Calculated properties

2.5 nm HfO₂ film on 0.5 nm SiO₂ with a top electrode of TiN, 2 N in the oxygen atomic layer and 2 Sc in the contact layer; LDA; threshold voltage -0.209 V; log10 of the gate leakage -3.46 A/cm²; channel charge 15.5 10¹²/cm²; effective work function 4.00 eV; work of separation 7.50 J/m²